First-principles data

Within r2SCAN+D4, rhombohedral BiAlO₃ ((0001) in-plane biaxial strain of -2.25%) is found to have a conduction-band effective mass of 0.35 m_0. Within GGA-PBEsol, rhombohedral ordered Mg₀.₄Zn₀.₆S (space group R3m) ((0001) in-plane biaxial strain of -1.5%) is found to have a conduction-band effective mass of 0.20 m_0. hexagonal ordered Sc₀.₅Al₀.₅N (space group P6̄m2) was studied in GGA-PBEsol, where its conduction-band effective mass equals 0.53 m_0. InGaAl2O6 (space group R3) was studied in GGA-PBEsol, where its conduction-band effective mass equals 0.31 m_0. rhombohedral LiAlSn₂O₆ (space group R3) (biaxially strained by +2.4% in the (0001) plane, cell otherwise fixed) was studied in GGA-PBEsol, where its conduction-band effective mass equals 0.28 m_0. Within GGA-PBE, monoclinic Mg₅HgO₆ (space group C2/m) is found to have a conduction-band effective mass of 0.29 m_0. Within GGA-PBEsol, tetragonal Ca₂TiGeO₆ (space group P4/mmm) (remark: doubtful) is found to have a conduction-band effective mass of 0.56 m_0. Within DFT-LDA, rhombohedral ordered Mg₀.₅Zn₀.₅O (space group R3m) ((0001) in-plane biaxial strain of +2.4%) is found to have a conduction-band effective mass of 0.24 m_0. TiGeO4 (space group F-43m) was studied in MS2 (remark: doubtful), where its conduction-band effective mass equals 2.03 m_0. Within GGA-PBEsol, wurtzite MgTe ((101̄0) in-plane biaxial strain of +1.5%) is found to have a conduction-band effective mass of 0.16 m_0. Within DFT-LDA, Cd6SeSTe4 (space group P3) (-2.4% uniaxial strain along [1-100]) (remark: doubtful: the gap is so narrow that the bands may be inverted) is found to have a conduction-band effective mass of 0.05 m_0. orthorhombic ZrP₂S₆ (space group Fdd2) was studied in GGA-PBEsol, where its conduction-band effective mass equals 1.74 m_0. rhombohedral SnSi₆C₇ (space group R3m) was studied in GGA-PBEsol, where its conduction-band effective mass equals 0.41 m_0. InGaAlAs3 (space group Imm2) was studied in GGA-PBE (remark: doubtful: the gap is so narrow that the bands may be inverted), where its conduction-band effective mass equals 0.02 m_0. Within GLLB-SC, rhombohedral ScGa₂AlO₆ (space group R3) (uniaxial [0001] strain of +2.4%, laterally clamped) is found to have a conduction-band effective mass of 0.42 m_0. Within PBE+D3(BJ), Sc3SbSe3Te3 (space group Pm) is found to have a conduction-band effective mass of 0.85 m_0.